compound  space group  system  functional  remark  result
amorphous InGaZnO4 cooled from the melt at 270 K/ps  -  Zn atom (bonded to 4 O at 1.91 to 2.12 Å), defect-free, quenched sample 4  LAK on r²SCAN geometries  such values missed their lab check; a learned potential made the glass  quadrupole coupling C_Q of ⁶⁷Zn 21.1 MHz
gas-phase dissociative ionization e⁻ + SnF(dmamp) → SnF⁺ + dmamp + 2 e⁻  -  dmamp: 1-dimethylamino-2-methyl-2-propoxo  B2GP-PLYP-D3(BJ)//ωB97X-D3(BJ)  not checked against measurements  thermochemical threshold energy at 0 K 11.76 eV
Cl at the (11-21)[1-100] symmetric tilt boundary in hexagonal close-packed Ru  -  substituting for Ru, 4.77 solute atoms per nm²  PBEsol + Landauer transport  the same calculation in r2SCAN missed its lab check on pure metals' clean boundaries; the solute changed the boundary's structure  specific resistance added to the clean boundary's 0.238 fΩ m²; specific resistance 0.636 fΩ m²; mean electron reflection probability 49.9 %; Landauer conductance per area 0.7841 ×10¹⁵ S/m²
bare α-Al2O3(0001)  -  ordered monolayer of the alcohol C10H5F17O (R-OH → RO* + H*, R = 1H,1H,2H,2H-perfluorodecyl, H* on a surface anion), 3.41 molecules per nm², 2 per cell  optB88-vdW on rev-vdW-DF2 geometries  this kind of calculation missed its lab check; such changes were mostly too negative  change in work function on coating (the step in the vacuum level, with no band bending) 1.03 eV
sinoite (Si2N2O)  -  defect pair of a nitrogen vacancy and oxygen on the nitrogen site (V_N–O_N), charge -2  DFT (r2SCAN)  such values missed their lab check  initial-state N 1s binding-energy shift from the perfect crystal (one atom 3.1 Å from the defect's centre) -1.84 eV; initial-state O 1s binding-energy shift from the perfect crystal (one atom 3.1 Å from the defect's centre) -1.33 eV; initial-state N 1s binding-energy shift from the perfect crystal (one atom 3.5 Å from the defect's centre) -1.39 eV; initial-state O 1s binding-energy shift from the perfect crystal (one atom 3.6 Å from the defect's centre) -1.21 eV
single Ca atom on a freestanding h-BN sheet, one layer thick, with one B atom removed  -  where it lands, in a periodic sheet of 71 atoms  HSE06+rVV10 on r²SCAN+rVV10 geometries  -  highest filled level relative to the vacuum (on the atom's side) -4.91 eV; lowest empty level relative to the vacuum (on the atom's side) -3.69 eV
vacuum-separated HfO2 (111) slab containing 3 cation layers and constructed from the monoclinic structure (space group P21/c)  -  bare  r²SCAN+rVV10  this method missed its lab check  change from the bulk in the spacing between cation layers 1 and 2 (counted from the surface, mean of both faces) -0.3 %
otherwise clean Si(001)-(2×1) with one subsurface C atom directly below the reaction site  -  reaction SiH3* → SiH2* + H* (decomposition of an adsorbed fragment; the group's H moves to a surface Si atom that is three or more bonds from its site, and its Si atom bonds to a surface Si atom that is two bonds from its site) at the two atoms of one dimer (Si-SiH3 and Si-H), 2.36 nm² cell  rev-vdW-DF2//r²SCAN+rVV10  r2SCAN+rVV10 missed its lab check on barriers; a state with two lone dangling bonds may have a lower, spin-polarized form; the path was followed in a higher electronic state  activation barrier 0.88 eV; reverse barrier 1.77 eV
diamond cubic Si  #227  substitutional zinc dopant (Zn_Si), net spin 2 μB at charge 0 and 1 μB at charge -1  hybrid DFT (HSE06)  the spin is unsure; the carrier changes its orbital on the way; from an extrapolated curve; such barriers missed their lab check, and real ones can be far lower  classical capture barrier from the configuration-coordinate curves (electron capture at charge 0) 0.77 eV; Marcus capture barrier (electron capture at charge 0) 1.04 eV; classical capture barrier from the configuration-coordinate curves (hole capture at charge -1) 0.14 eV; Marcus capture barrier (hole capture at charge -1) 0.07 eV
monoclinic (P21/c) HfO2 with Ca on 3.12% of the cation sites and Nb on 6.25% of the cation sites  -  stress-free, one quasi-random Hf29Nb2CaO64 cell  r²SCAN+rVV10  -  effective coordination number of Nb 6.6; mean bond length of Nb 2.046 Å; effective coordination number of Hf 6.7; mean bond length of Hf 2.125 Å; effective coordination number of Ca 6.8; mean bond length of Ca 2.282 Å
hydroxylated α-cristobalite SiO2(101) with 4.9 single silanols per nm²  -  reaction O-Ru(EtCp)* + O3 → O-Ru(EtCpO3)* (oxidant's insertion; following O-H* + Ru(EtCp)(dmpd) → O-Ru(EtCp)* + Hdmpd; the grafted Ru is bonded to one O and one OH of the surface; dmpd = 2,4-dimethylpentadienyl), 1.63 nm² cell  r²SCAN+rVV10  -  length of the new C-O bond in the product (shorter of two) 1.44 Å; length of the new C-O bond in the product (longer of two) 1.45 Å
an interstitial H2 molecule in amorphous In-Ga oxide (In:Ga = 1:5)  -  Fermi level at the conduction band minimum, against H2 gas  hybrid DFT (HSE06)  a learned potential made the glass; not checked against measurements  standard deviation over sites beside voids of the formation energy (charge 0, where H2 stays whole) 0.07 eV
first-formed intermediate of the aqueous etch step in which H2O, with the help of HF, breaks the Si-N bond of Si(NHSiH3)2F-NHSiH3 (a cluster representing silicon nitride)  -  3 further explicit waters, etchant at 1 mol/L, associative path; at this point: adduct  B3LYP-D4/C-PCM  -  Si-N distance (bond to the leaving group) 1.797 Å; Si-O distance (new bond) 1.911 Å; angle between the new bond and the bond to the leaving group 90 degrees
zinc-blende AlAs  #216  carbon-for-aluminum substitution (C_Al), neutral, 1 unpaired electron, 1e20 defects/cm³  PBEsol (partly with r²SCAN force constants) + T-matrix and Boltzmann transport  the same calculation in r2SCAN missed its lab check; leaves out scattering by the defect's spin or reorientation; the change in the bonds probably reaches beyond the atoms calculated; from a small supercell, whose images affect the defect strongly  lattice thermal conductivity at 300 K (with only the defect's mass change) 66.6 W/(m K); lattice thermal conductivity at 300 K (with only the defect's force-constant change) 46.6 W/(m K)
TaN  P-6m2  free-standing 1.23 nm diameter [10-10] nanowire, 56 atoms per repeat, as Ta28N28  DFT (r2SCAN)  this method missed its lab check on elements' work functions; magnetic here, unlike the bulk, perhaps spuriously  work function 4.08 eV
gas-phase reaction CH3CH(CH3)CH3 → CH3C(CH2)CH3 + H2  -  -  r²SCAN+rVV10//PBE0-D3(BJ)  not checked against measurements  reaction enthalpy at 298 K 121.5 kJ/mol
hydrogenated amorphous silicon carbon nitride (SiCN:H) with 39 at.% H (model composition Si36N22C28H54)  -  one HCl molecule, at one cell's lowest site, centred 2.7 Å from the nearest atom of the undisturbed glass, closest contact H to N 1.66 Å, at rest  r²SCAN+rVV10  the glass is a bond-switching model; for the intact gas, which may also react with the glass  Bader charge of the molecule -0.09 e; bond length in the molecule 1.371 Å; largest displacement of an atom of the glass 0.09 Å; strain energy of the glass 0.06 eV
clean (001)-oriented monoclinic WO3 surface  -  surface W atom (bonded to 6 O; 1.7 Å below the surface's top heavy atom; one of 4 alike)  r²SCAN+rVV10  -  shortest bond length W-O 1.69 Å; longest bond length W-O 2.33 Å
Ru_6 cluster on a 1T-SnS2 monolayer  -  lowest form found, unreacted with the surface  HSE06+D3(BJ)//r²SCAN+rVV10  the same calculation in r2SCAN+rVV10 missed its lab check; a much lower form may have been missed; a larger cell may hold a lower, longer shape; rests on an intact structure that is metastable against reacting with the surface; the program warned about an electronic state  energy to split into adsorbed clusters of 4 and 2 atoms -0.10 eV
amorphous InZnO_x (In/Zn = 1/1)  -  Zn atom (bonded to 4 O at 1.90 to 2.01 Å), defect-free, quenched sample 4  DFT (r2SCAN)  such values missed their lab check; a learned potential made the glass  quadrupole coupling C_Q of ⁶⁷Zn 25.0 MHz; field-gradient asymmetry η 0.08
CH3CHCH2* → CH2CHCH2* + H* on Rh(111) precovered with 4.0 CH3C/nm²  -  1.01 nm² cell  RPBE//rev-vdW-DF2  any barrier to entering the layer is left out  energy of the transition state relative to the gas-phase reactant 0.70 eV
a-Si3N4 surface bearing 4.3 NH2 groups and 4.3 NH groups per nm²  -  reaction N-H* + AlCl3 → N-AlCl2* + HCl, 1.16 nm² cell, gas at 10 Pa  transition-state theory on HSE06-D3(BJ)//r²SCAN+rVV10  not checked against measurements; its edge-sharing tetrahedra may be unusually reactive; one patch of a glass that a learned potential made; the adsorbed by-product has given its proton to another atom; the slab has a lower form  Arrhenius activation energy of desorption of the gaseous product (250 °C) 0.86 eV; log10 of the rate constant of desorption of the gaseous product in s⁻¹ (250 °C) 8.2
silicon (amorphous, hydrogenated, 10 at.% H, cell formula H12Si108)  -  one HF molecule, at one cell's bottleneck, in a ring of 10 Si atoms, centred 2.08 Å from the nearest atom of the undisturbed glass, closest contact H to Si 2.29 Å  r²SCAN+rVV10  not checked against measurements; a learned potential made the glass; for the intact gas, which may also react with the glass  barrier to permeation (highest point of the easiest path through the glass, relative to the free gas) 3.30 eV; barrier to diffusion (highest point of the easiest path through the glass, relative to the lowest site) 3.67 eV; zero-point correction to the barrier to permeation 0.05 eV
As2Se3  C2/m  O on Se's site, on the 4i site with 3 As neighbours at a mean 2.64 Å  r²SCAN+rVV10 with HSE06 band edges  a lower state may be missing; this method missed its lab check  highest stable charge 0.00 e; lowest stable charge -2 e
Lu-doped orthorhombic Pbcn HfO2 with 6.25% of cation sites doped and charge-compensating O vacancies on 1.56% of O sites  -  stress-free, one quasi-random Hf30Lu2O63 cell  HSE06 on r²SCAN+rVV10 geometries  not checked against measurements  theoretical band gap (counting any defect levels) 5.20 eV
cluster of 6 Ir atoms on Cu(111)  -  lowest form found, unreacted with the surface  r²SCAN+rVV10  this method missed its lab check; a larger cell may hold a lower, longer shape  binding energy per atom against isolated adatoms (positive if bound) 1.80 eV; energy per atom relative to the bulk metal 1.59 eV; binding energy per atom against free atoms (positive if bound) 5.99 eV; energy to split into adsorbed clusters of 4 and 2 atoms 2.99 eV; energy to split into adsorbed clusters of 3 and 3 atoms 3.84 eV
zero-bias MIM junction of FE Hf0.5Zr0.5O2(111) (Pca2_1) with Ru(0001) on both sides  -  6 cation planes thick, ordered alloy, hcp Ru strained to fit the film, abrupt single-domain model, polarization counted from cubic fluorite, with 1/2 N added for each outermost cation at its top interface, polarized away from the top interface  LDA on r²SCAN+rVV10 geometries  not checked against measurements  out-of-plane electric field in the film (negative if it opposes the polarization) -0.5 MV/cm
beta-Ga2O3  #12  carbon-for-oxygen substitution (C_O), threefold (two tetrahedral Ga neighbors) O site, neutral, C relaxed off the site, 1e20 defects/cm³  PBEsol (partly with r²SCAN force constants) + T-matrix and Boltzmann transport  the same calculation in r2SCAN missed its lab check  mean phonon-defect scattering rate (1.5 THz) 1.3 ns⁻¹; mean phonon-defect scattering rate (2 THz) 7.1 ns⁻¹; mean phonon-defect scattering rate (3 THz) 21 ns⁻¹; mean phonon-defect scattering rate (4 THz) 73 ns⁻¹; mean phonon-defect scattering rate (6 THz) 90 ns⁻¹
HfSiO4  I41/amd  vacancy of O next to a vacancy of Si, in its lowest form at each charge  DD-r²SCAN  not checked against measurements  relaxation volume (charge -2, Fermi level at the valence band top) 5.6 Å³; relaxation volume (charge -2, Fermi level at the conduction band bottom) -2.2 Å³; slope of the formation energy with tensile biaxial strain in the (001) plane (charge -2, Fermi level at the valence band top) -98 meV/%; slope of the formation energy with tensile strain under uniaxial stress along [100] (charge -2, Fermi level at the valence band top, minimum over orientations) -89 meV/%; slope of the formation energy with tensile strain under uniaxial stress along [100] (charge -2, Fermi level at the valence band top, maximum over orientations) -4 meV/%
TiN  Fm-3m  in tension along [110], other stresses relaxed  DFT (PBEsol)  not checked against measurements; in r2SCAN an instability sets in before the peak  engineering tensile strain at the peak stress 35 %
Ir(111) surface with a 1/4 ML (2×2) oxygen overlayer in fcc hollow sites  -  surface O atom (bonded to Ir, and to C of the adsorbate; 0.7 Å above the adsorbate-free surface's top heavy atom) beside intact adsorbed acetylacetone (enol), coverage 0.98 per nm²  r²SCAN on r²SCAN+rVV10 geometries  a bond of the surface opens  Bader charge of O (ground state) -1.06 e; Bader charge of O (with the core hole, counting its charge) -0.69 e
amorphous In-Ga-Zn oxide (In:Ga:Zn = 10:1:1)  -  O atom (bonded to 2 In and 1 Zn; 3.02 Å from the defect) at an O vacancy holding two H (charge 0; as two H on metals; the missing O was bonded to 3 In; nearest metals In at 1.7 Å, In at 2.3 Å, In at 2.3 Å, In at 3.1 Å and In at 3.6 Å)  DFT (r2SCAN)  such values missed their lab check; a learned potential made the glass  quadrupole coupling C_Q of ¹⁷O 4.62 MHz; field-gradient asymmetry η 0.67